With r2SCAN, we obtain for VSnGe (P3_112) a net spin moment of 0.3 μ_B/atom. Calculations on Ag5Au3 (P4/mmm) with PET-MAD-S 1.6 (machine-learned potential) (remark: without LO-TO splitting) yield a highest optical phonon frequency at Γ of 153 cm^-1.